Computed values

formula & symmetry & case & functional & remark & result \\
\hline
C$_{10}$H$_{10}$Au$_2$Cl$_2$N$_2$O$_2$ & P$\bar{1}$ & - & SCAN+rVV10 & doubtful: it includes the strain energy of another functional's geometry & enthalpy of formation -0.2 eV atom⁻¹ \\
VIr4Pd3 & I4/mmm & on the lattice of VIr4Ni3 & HSEsol & - & calculated bandgap energy 0.0 eV \\